Simulation summary

rMS-RPBEl predicts that the (11-20) surface of LaTlSSe in R3m (8.6 Å film) has an E_vac − E_VBM of 4.39 eV.
r²SCAN gives the (110) surface of Zr3TiRh4 in P4/mmm (6.6 Å film) a work function Φ of 3.91 eV.
LDA predicts that CsInBr3 in P-1 has a volume of 38.6 Å3/atom.
GGA-PBEsol predicts that neutral Ar at an interstitial site (Arᵢ) in hexagonal Y₁₀Ga₃Bi₃ in P6̄2m, #189 (32-atom supercell) has a DOS near EF (about ±0.4 eV) of 0.779 states/eV per atom.
r²SCAN predicts that Nb on the Ta site (Nb_Ta) (site 4 of 5) in orthorhombic Ta₇Mo in Pmmm, #47 (1 of 28 replaced) has a DOS near EF (about ±0.4 eV) of 1.110 states/eV per atom.
r²SCAN predicts that a sheet of GeP has a unit-cell parameter a of 3.631 Å and a thickness between the outermost atoms of 4.535 Å.
GGA-PBEsol gives the (110) surface plane of monoclinic TiNbCN in C2/m, #12 (film 7.8 angstroms in thickness) a γ_surf of 2.51 J/m².
r²SCAN predicts that the (010) surface plane of monoclinic In₂Al₃P₄Sb in Cm, #8 (film 4.1 angstroms in thickness) has a calculated electronic band gap of 2.25 eV.
HSE gives monoclinic RbK₃Te₂Br₈I₄ in Pm, #6 a calculated electronic band gap of 2.55 eV.
HSE gives orthorhombic MoCo₃ in Pmmn, #59 a calculated electronic band gap of 0.00 eV.
MGGAC gives GdY2Ag3In3 in Amm2 a DOS near EF (about ±0.4 eV) of 0.482 states/eV per atom, a spin polarization near the Fermi level of -3.66 % and a maximum spin magnetic moment on a single atom of 6.930 Bohr magnetons.
SevenNet-l3i5 (machine-learned potential) predicts that the (100) surface of InAl2P2As in I-4m2 (6.0 Å film) has a γ_surf of 0.74 J/m².
GGA-PBEsol predicts that the (100) surface plane of tetragonal YSc₂N₃ in P4/nmm, #129 (film 4.9 angstroms in thickness) has a work function Φ of 3.12 eV.
GW (G₀W₀@r²SCAN) gives Hg substituting for Zn in CdZnTe2 in P3m1 (1 in 9) a calculated maximum bandgap in the neighbourhood of the Fermi energy of 1.547 eV and a calculated energy separation between the highest filled and lowest empty states of 1.547 eV.
GGA-PBEsol gives the (110) surface plane of monoclinic FeCr₂Se₄ in C2/m, #12 (film 6.8 angstroms in thickness) a mean NN distance of 2.358 Å, a film thickness t from the outermost nuclear positions of 5.742 Å and a minimum nearest-neighbour distance of 2.303 Å.
HSE predicts that neutral Li at an interstitial site (Liᵢ) in tetragonal Pb₃SnSe₄ in I4/mmm, #139 (pure-element reservoirs, 32-atom supercell) has a defect formation energy of -0.36 eV.